First-principles data

compound & space group & case & theory & remark & tantalum-181 hyperfine A-tensor principal value closest to zero [MHz] & intermediate-magnitude principal value of the ¹⁸¹Ta hyperfine coupling tensor [MHz] & ¹⁸¹Ta hyperfine tensor principal value of largest magnitude [MHz] \\
\hline
monoclinic HfO2 & P21/c & Sn on Hf's site next to Ta on Hf's site, charge 0, spin 1/2, about C1 symmetry, nucleus: Ta with 7 O at 1.92 to 2.21 Å, part of the defect, 3.45 Å from the atom with the most spin & HSE06 & transition-metal guests' couplings missed their lab check; this charge is never the stable one; much of the isotropic part may be the PAW potential's error; the PAW potential made test molecules' isotropic parts too large; the orbital term is left out, and may be large; the isotropic part lacks core polarization; in a test radical the isotropic part was over 25% off the all-electron value & -45.2 & -67.4 & -73.6 \\